Relaxed structures from a DFT study of these cases:
- the reaction Zr(PMe3)* + PMe3(g) → Zr(PMe3)2* at a top Zr atom (originally bonded to 6 F) on amorphous ZrF4
- the reaction Zr(PMe3)2* + 4 F* → Zr vacancy + ZrF4(PMe3)2(g) at a top Zr atom (originally bonded to 6 F) on amorphous ZrF4
- the reaction Zr* + 4 F* → Zr vacancy + ZrF4(g) at a top Zr atom (originally bonded to 6 F) on amorphous ZrF4
- the reaction Zr* + 4 F* + 2 PMe3(g) → Zr vacancy + ZrF4(PMe3)2(g) at a top Zr atom (originally bonded to 6 F) on amorphous ZrF4
- a top Zr atom (originally bonded to 6 F) carrying 1 PMe3 on amorphous ZrF4
- a top Zr atom (originally bonded to 6 F) carrying 2 PMe3 on amorphous ZrF4

They can include metastable forms and reference structures, such as a clean host or a free molecule. Learned potentials proposed many of the starting structures, and made any amorphous part.

A slab (C6F84H18P2Zr21), relaxed in r2SCAN+rVV10 with the first 29 atoms held:
131
Lattice="11.8 0 0 0 11.8 0 0 0 32.5" pbc="T T F"
F 5.17 3.667 6
F 0.532 4.225 6.299
F 5.885 0.834 6.603
F 3.021 1.759 6.646
F 0.841 9.251 6.901
F 9.832 0.775 7.142
Zr 4.769 2.257 7.186
F 8.232 7.753 7.41
F 10.081 3.403 7.685
F 5.358 6.38 7.696
F 0.776 6.566 7.722
Zr 11.765 4.638 8.037
F 10.121 5.927 7.964
F 6.467 2.883 8.49
F 3.026 7.664 8.563
Zr 1.106 8.451 8.568
F 0.235 2.608 8.72
F 3.941 3.478 8.74
F 10.767 8.273 8.673
F 2.725 10.107 8.707
Zr 10.246 1.605 8.767
F 4.37 0.72 8.857
F 1.751 4.505 8.991
F 11.655 0.06 9.06
Zr 8.93 7.241 9.077
F 4.989 9.115 9.229
Zr 4.928 7.051 9.395
F 8.822 0.213 9.552
F 8.221 5.291 9.582
F 6.934 7.459 9.729
F 8.895 2.819 9.782
F 8.561 9.285 9.761
Zr 4.134 10.895 9.959
F 6.315 10.943 10.046
F 11.155 4.894 10.103
F 5.767 5.2 10.095
F 3.421 5.911 10.122
F 0.645 9.72 10.069
Zr 7.02 3.529 10.333
F 0.791 7.121 10.256
Zr 3.115 3.918 10.615
F 2.265 11.658 10.565
F 2.128 2.304 10.664
F 10.872 1.42 10.854
F 4.999 3.031 10.917
F 9.986 7.081 10.888
F 7.034 1.686 11.027
Zr 8.122 10.808 11.069
Zr 0.303 11.576 11.094
F 10.29 10.609 11.151
F 3.564 9.515 11.378
F 1.438 4.796 11.52
F 5.005 7.47 11.483
F 4.499 0.237 11.629
Zr 11.636 6.091 11.802
F 7.69 4.121 12.13
F 2.465 7.256 12.287
F 8.314 9.215 12.336
F 8.88 0.387 12.357
F 3.931 4.717 12.377
F 10.05 5.072 12.544
F 0.791 10.2 12.481
F 6.609 11.039 12.504
F 0.805 0.994 12.648
F 11.634 7.902 12.756
F 8.08 6.659 13.062
Zr 3.939 8.218 13.103
F 2.402 3.082 13.402
F 6.042 8.31 13.635
F 4.462 10.184 13.635
Zr 5.242 0.353 13.706
F 5.033 2.423 13.689
F 0.447 5.575 13.665
F 3.201 0.645 13.896
F 9.068 2.667 13.869
F 10.555 10.876 13.888
F 6.171 4.755 13.983
Zr 8.342 4.745 14.124
F 7.139 1.061 14.196
F 4.212 6.562 14.185
F 2.318 8.949 14.184
Zr 7.972 8.343 14.373
Zr 0.208 9.391 14.413
Zr 9.198 0.633 14.454
Zr 4.099 4.217 14.457
F 8.215 10.506 14.547
F 10 8.452 14.558
F 11.116 1.354 14.703
Zr 1.498 1.597 14.672
F 1.177 11.227 14.714
F 10.206 4.89 15.062
F 0.595 3.41 15.248
F 2.413 5.179 15.213
F 0.634 7.505 15.255
F 8.17 6.485 15.358
F 5.202 11.772 15.546
F 3.229 2.659 15.567
F 7.831 3.88 15.733
Zr 0.362 5.47 15.826
F 7.129 8.699 16.028
F 4.807 4.639 16.172
F 11.583 9.762 16.228
F 8.949 0.665 16.316
H 2.987 8.473 16.296
F 1.403 1.172 16.523
H 4.128 7.12 16.52
H 10.934 1.98 17.025
F 10.902 6.364 16.984
C 3.399 7.764 17.01
H 9.724 3.26 17.236
C 10.551 2.729 17.71
P 2.072 6.745 17.728
H 3.898 8.32 17.807
H 0.689 8.685 18.003
P 0.092 3.878 18.129
H 2.21 2.663 18.182
H 3.635 5.057 18.462
H 10.187 2.229 18.61
C 1.121 7.958 18.692
C 1.387 2.82 18.875
C 3.032 5.813 18.967
H 0.959 1.846 19.116
H 10.349 5.373 19.213
H 0.296 7.474 19.211
H 1.767 8.469 19.408
H 3.697 6.497 19.498
C 11.186 4.766 19.556
H 2.38 5.328 19.69
H 1.761 3.281 19.786
H 0.124 5.418 20.02
H 10.839 4.044 20.297

A slab (C6F84H18P2Zr21), relaxed in r2SCAN+rVV10 with the first 29 atoms held:
131
Lattice="11.8 0 0 0 11.8 0 0 0 32.5" pbc="T T F"
F 5.17 3.667 6
F 0.532 4.225 6.299
F 5.885 0.834 6.603
F 3.021 1.759 6.646
F 0.841 9.251 6.901
F 9.832 0.775 7.142
Zr 4.769 2.257 7.186
F 8.232 7.753 7.41
F 10.081 3.403 7.685
F 5.358 6.38 7.696
F 0.776 6.566 7.722
Zr 11.765 4.638 8.037
F 10.121 5.927 7.964
F 6.467 2.883 8.49
F 3.026 7.664 8.563
Zr 1.106 8.451 8.568
F 0.235 2.608 8.72
F 3.941 3.478 8.74
F 10.767 8.273 8.673
F 2.725 10.107 8.707
Zr 10.246 1.605 8.767
F 4.37 0.72 8.857
F 1.751 4.505 8.991
F 11.655 0.06 9.06
Zr 8.93 7.241 9.077
F 4.989 9.115 9.229
Zr 4.928 7.051 9.395
F 8.822 0.213 9.552
F 8.221 5.291 9.582
F 6.943 7.473 9.729
F 8.896 2.817 9.774
F 8.572 9.294 9.775
Zr 4.139 10.897 9.946
F 11.136 4.913 10.113
F 5.815 5.215 10.088
F 3.446 5.859 10.057
F 0.651 9.719 10.082
F 6.322 10.937 10.05
Zr 7.017 3.526 10.315
F 0.793 7.142 10.251
F 2.091 2.277 10.476
F 2.277 11.643 10.6
Zr 3.104 3.876 10.693
F 10.873 1.412 10.859
F 5.033 3.047 10.941
F 9.974 7.093 10.903
F 7.047 1.666 11.017
Zr 8.126 10.825 11.071
Zr 0.311 11.576 11.101
F 10.302 10.614 11.16
F 3.558 9.54 11.384
F 1.438 4.855 11.501
F 5.001 7.524 11.474
F 4.529 0.247 11.611
Zr 11.641 6.126 11.769
F 7.798 4.061 12.1
F 4.172 5.031 12.244
F 2.452 7.298 12.261
F 8.341 9.231 12.341
F 8.888 0.354 12.402
F 0.805 10.207 12.52
F 6.597 11.01 12.52
F 10.085 5.062 12.586
F 0.749 0.99 12.696
F 2.885 3.169 12.744
F 11.605 7.939 12.759
F 8.116 6.679 13.016
Zr 3.924 8.249 13.087
F 0.482 5.674 13.612
F 6.046 8.389 13.606
Zr 5.249 0.369 13.675
F 5.186 2.44 13.657
F 4.382 10.2 13.665
F 3.189 0.683 13.789
F 6.281 4.847 13.846
F 9.199 2.625 13.855
F 10.576 10.852 13.934
Zr 8.421 4.733 14.035
F 7.165 1.022 14.209
Zr 4.214 4.274 14.189
F 4.297 6.617 14.165
Zr 7.962 8.343 14.331
F 2.266 8.801 14.289
Zr 0.191 9.335 14.44
Zr 9.22 0.617 14.509
F 0.66 3.346 14.578
F 9.973 8.446 14.582
F 8.22 10.476 14.587
Zr 1.483 1.482 14.723
F 1.232 11.15 14.771
F 11.134 1.247 14.939
F 2.483 5.176 14.968
F 10.291 4.938 15.131
F 3.116 2.737 15.188
F 8.223 6.442 15.307
F 0.385 7.409 15.369
F 5.132 0.033 15.522
F 7.82 3.797 15.569
Zr 0.509 5.288 15.714
F 4.871 4.517 15.968
F 7.167 8.607 16.037
H 3.522 8.264 16.286
F 11.58 9.728 16.261
F 8.882 0.703 16.354
H 4.421 6.729 16.441
F 1.527 1.184 16.575
F 0.785 3.928 17.045
C 3.785 7.443 16.953
H 8.45 5.125 17.248
H 9.13 7.678 17.431
P 2.276 6.634 17.58
H 9.476 3.773 17.729
H 4.331 7.859 17.803
H 1.377 8.841 17.899
C 9.186 4.796 17.973
P 10.636 5.893 17.953
H 3.639 4.768 18.141
H 10.628 8.335 18.082
C 9.895 7.539 18.195
C 1.649 8.033 18.58
C 3 5.425 18.734
H 8.741 4.812 18.97
H 2.236 4.812 19.204
H 9.418 7.606 19.175
H 0.773 7.792 19.174
H 2.441 8.386 19.243
H 11.619 4.354 19.499
H 3.606 5.924 19.493
C 11.344 5.408 19.569
H 0.423 5.974 19.859
H 10.58 5.524 20.339

A slab (C6F84H18P2Zr21), relaxed in r2SCAN+rVV10 with the first 29 atoms held:
131
Lattice="11.8 0 0 0 11.8 0 0 0 32.5" pbc="T T F"
F 5.17 3.667 6
F 0.532 4.225 6.299
F 5.885 0.834 6.603
F 3.021 1.759 6.646
F 0.841 9.251 6.901
F 9.832 0.775 7.142
Zr 4.769 2.257 7.186
F 8.232 7.753 7.41
F 10.081 3.403 7.685
F 5.358 6.38 7.696
F 0.776 6.566 7.722
Zr 11.765 4.638 8.037
F 10.121 5.927 7.964
F 6.467 2.883 8.49
F 3.026 7.664 8.563
Zr 1.106 8.451 8.568
F 0.235 2.608 8.72
F 3.941 3.478 8.74
F 10.767 8.273 8.673
F 2.725 10.107 8.707
Zr 10.246 1.605 8.767
F 4.37 0.72 8.857
F 1.751 4.505 8.991
F 11.655 0.06 9.06
Zr 8.93 7.241 9.077
F 4.989 9.115 9.229
Zr 4.928 7.051 9.395
F 8.822 0.213 9.552
F 8.221 5.291 9.582
F 6.943 7.473 9.729
F 8.897 2.817 9.774
F 8.572 9.294 9.775
Zr 4.139 10.896 9.946
F 11.136 4.912 10.113
F 5.815 5.215 10.088
F 3.446 5.858 10.057
F 0.651 9.718 10.083
F 6.321 10.937 10.05
Zr 7.017 3.526 10.315
F 0.793 7.141 10.251
F 2.092 2.276 10.474
F 2.277 11.642 10.601
Zr 3.104 3.876 10.693
F 10.873 1.412 10.859
F 5.034 3.048 10.942
F 9.974 7.093 10.903
F 7.047 1.666 11.017
Zr 8.126 10.825 11.071
Zr 0.311 11.576 11.101
F 10.301 10.614 11.16
F 3.558 9.54 11.383
F 1.437 4.854 11.501
F 5.002 7.524 11.474
F 4.528 0.247 11.611
Zr 11.64 6.126 11.768
F 7.797 4.06 12.1
F 4.17 5.033 12.246
F 2.451 7.298 12.262
F 8.342 9.232 12.342
F 8.888 0.353 12.403
F 0.804 10.206 12.52
F 6.596 11.009 12.52
F 10.084 5.063 12.586
F 0.748 0.987 12.698
F 2.887 3.167 12.742
F 11.605 7.938 12.76
F 8.114 6.68 13.016
Zr 3.923 8.248 13.087
F 0.481 5.673 13.611
F 6.047 8.391 13.606
Zr 5.248 0.368 13.676
F 5.186 2.44 13.658
F 4.381 10.2 13.665
F 3.188 0.683 13.789
F 6.279 4.848 13.847
F 9.2 2.622 13.854
F 10.576 10.852 13.936
Zr 8.421 4.733 14.035
F 7.164 1.02 14.209
Zr 4.214 4.273 14.188
F 4.297 6.62 14.169
Zr 7.962 8.342 14.331
F 2.265 8.798 14.29
Zr 0.192 9.333 14.44
Zr 9.219 0.617 14.51
F 0.66 3.344 14.572
F 9.973 8.448 14.582
F 8.219 10.475 14.589
Zr 1.483 1.48 14.726
F 1.232 11.149 14.771
F 11.135 1.246 14.942
F 2.482 5.175 14.963
F 10.29 4.932 15.129
F 3.116 2.736 15.188
F 8.225 6.439 15.306
F 0.381 7.406 15.369
F 5.13 0.033 15.523
F 7.818 3.794 15.567
Zr 0.509 5.285 15.711
F 4.869 4.518 15.968
F 7.167 8.603 16.038
H 3.521 8.265 16.295
F 11.584 9.725 16.262
F 8.879 0.706 16.354
H 4.422 6.731 16.448
F 1.53 1.182 16.577
F 0.789 3.922 17.039
C 3.784 7.443 16.96
H 8.446 5.117 17.249
H 9.107 7.658 17.449
P 2.274 6.63 17.581
H 9.472 3.766 17.733
H 4.325 7.858 17.813
H 1.397 8.844 17.908
C 9.183 4.79 17.974
P 10.634 5.884 17.951
H 10.624 8.328 18.043
H 3.654 4.775 18.137
C 9.896 7.533 18.192
C 1.644 8.025 18.586
C 2.997 5.415 18.729
H 8.737 4.809 18.971
H 2.234 4.785 19.18
H 9.449 7.615 19.185
H 0.754 7.79 19.16
H 2.429 8.359 19.268
H 11.613 4.343 19.496
H 3.584 5.912 19.504
C 11.345 5.398 19.566
H 0.428 5.96 19.851
H 10.583 5.521 20.338

A slab (C6F84H18P2Zr21), relaxed in r2SCAN+rVV10 with the first 29 atoms held:
131
Lattice="11.8 0 0 0 11.8 0 0 0 32.5" pbc="T T F"
F 5.17 3.667 6
F 0.532 4.225 6.299
F 5.885 0.834 6.603
F 3.021 1.759 6.646
F 0.841 9.251 6.901
F 9.832 0.775 7.142
Zr 4.769 2.257 7.186
F 8.232 7.753 7.41
F 10.081 3.403 7.685
F 5.358 6.38 7.696
F 0.776 6.566 7.722
Zr 11.765 4.638 8.037
F 10.121 5.927 7.964
F 6.467 2.883 8.49
F 3.026 7.664 8.563
Zr 1.106 8.451 8.568
F 0.235 2.608 8.72
F 3.941 3.478 8.74
F 10.767 8.273 8.673
F 2.725 10.107 8.707
Zr 10.246 1.605 8.767
F 4.37 0.72 8.857
F 1.751 4.505 8.991
F 11.655 0.06 9.06
Zr 8.93 7.241 9.077
F 4.989 9.115 9.229
Zr 4.928 7.051 9.395
F 8.822 0.213 9.552
F 8.221 5.291 9.582
F 6.944 7.473 9.729
F 8.901 2.818 9.777
F 8.569 9.298 9.779
Zr 4.139 10.896 9.947
F 11.128 4.903 10.112
F 5.818 5.215 10.089
F 3.448 5.853 10.056
F 0.648 9.717 10.083
F 6.319 10.937 10.055
F 0.792 7.136 10.249
Zr 7.021 3.527 10.317
F 2.097 2.274 10.462
F 2.276 11.639 10.606
Zr 3.107 3.874 10.693
F 10.874 1.413 10.859
F 5.04 3.054 10.949
F 9.972 7.09 10.902
F 7.049 1.66 11.008
Zr 8.124 10.833 11.073
Zr 0.309 11.574 11.102
F 10.296 10.623 11.161
F 3.564 9.543 11.388
F 1.435 4.845 11.496
F 4.987 7.512 11.466
F 4.528 0.243 11.617
Zr 11.637 6.116 11.761
F 7.795 4.05 12.109
F 4.173 5.047 12.263
F 2.458 7.281 12.261
F 8.355 9.244 12.343
F 8.883 0.364 12.416
F 0.783 10.2 12.521
F 6.595 11.01 12.528
F 10.07 5.066 12.588
F 0.739 0.982 12.706
F 2.906 3.157 12.722
F 11.608 7.924 12.755
F 8.084 6.669 13.007
Zr 3.924 8.239 13.089
F 6.061 8.423 13.523
F 0.474 5.66 13.597
Zr 5.237 0.352 13.686
F 5.187 2.421 13.664
F 4.364 10.19 13.689
F 3.174 0.668 13.783
F 9.149 2.638 13.929
F 6.286 4.817 13.867
F 10.569 10.854 13.945
Zr 8.42 4.757 14.047
F 7.153 1.001 14.235
Zr 4.223 4.26 14.188
F 4.344 6.655 14.202
Zr 7.943 8.349 14.322
F 2.237 8.776 14.276
Zr 0.173 9.308 14.439
Zr 9.209 0.602 14.524
F 0.641 3.319 14.511
F 9.962 8.451 14.552
F 8.215 10.473 14.607
Zr 1.476 1.457 14.73
F 1.218 11.131 14.77
F 2.495 5.198 14.873
F 11.12 1.247 14.96
F 10.305 4.946 15.124
F 3.104 2.725 15.168
F 8.247 6.484 15.295
F 0.347 7.355 15.385
F 5.102 0.042 15.536
F 7.844 3.934 15.663
Zr 0.549 5.222 15.685
F 4.827 4.544 15.978
F 7.056 8.604 15.98
H 3.227 8.398 16.328
F 11.565 9.697 16.257
F 8.874 0.686 16.372
H 4.282 6.97 16.493
F 1.513 1.142 16.581
H 9.391 3.323 16.913
F 1.164 3.843 16.898
C 3.562 7.609 16.998
H 8.615 6.109 17.447
P 2.149 6.618 17.579
H 10.854 2.67 17.684
C 10.028 3.374 17.789
H 4.044 8.073 17.862
H 0.999 8.696 17.923
P 10.705 5.05 18.007
H 3.675 4.88 18.14
C 9.257 6.102 18.326
H 9.57 7.127 18.529
C 1.273 7.869 18.579
H 9.432 3.1 18.663
C 2.995 5.495 18.732
H 0.356 7.482 19.016
H 2.297 4.835 19.238
H 8.693 5.719 19.179
H 1.923 8.242 19.373
H 3.568 6.066 19.465
H 0.371 4.009 19.599
C 11.453 4.827 19.66
H 0.154 5.715 20.037
H 10.664 4.544 20.359
